We ran DD-PBE0 on 2H-SnS2 in P-3m1 (-1% uniaxial strain along [1-100]) and found that its calculated minimum direct band gap is 2.720 eV. As measured, unstrained SnS2 (CdI2 type, P-3m1) has a smallest direct gap of 2.88 eV (single crystal, forbidden direct transitions, optical absorption).